Compound & Symmetry & Functional & Result \\
\hline
Rh3CuIn4 & P4/mmm, tetragonal & HSE06 & density of states within about 0.2 eV of the Fermi level 0.239 states/eV per atom; shear modulus (Hill average) 54.36 GPa; Young's modulus (Hill average) 144.8 GPa; elastic constant C11 202.0 GPa; elastic constant C12 123.7 GPa; elastic constant C13 114.5 GPa \\
Mo6RhAl & Pm-3 & r2SCAN & phonon-limited resistivity at 300 K 86.1 μΩ cm \\
FrTl2TaO4 & I-42m, tetragonal & MS1 & formation energy -1.82 eV/atom \\
InAlS2 & C2/c, monoclinic & PBEsol & volume 23.2 Å³/atom \\